Computed values

| Crystal | Space group | Case | Functional | Remark | Result |
|---|---|---|---|---|---|
| RhSi | #62 | migration of the oxygen interstitial | DFT (r2SCAN) | not checked against measurements | migration barrier for 3D diffusion without ZPE correction 1.48 eV; E_m (3D diffusion, with ZPE) 1.45 eV |
| polar orthorhombic HfO2 with Sn substituting for 12.5% of the cations | - | stress-free, one quasi-random Hf28Sn4O64 cell, uniform polarization reversal with oxygen crossing the cation planes, through Pbcm | HSE06 on r²SCAN+rVV10 geometries | not checked against measurements | ferroelectric switching barrier 195.3 meV per formula unit |